Q: What does RPBE give for orthorhombic FeCoF4 in Cmmm (remark: doubtful: the moment doesn't fit the electron count, so bands are partly filled on this k-mesh)?
A: The theoretical E_gap (HOMO-LUMO) is 0.000 eV.

Q: What does PBE+D3(BJ) give for the point defect C_As (site 2 of 5) in trigonal In3Ga3PAs5 in P3m1 (20% C substitution)?
A: The theoretical E_gap (HOMO-LUMO) is 0.000 eV.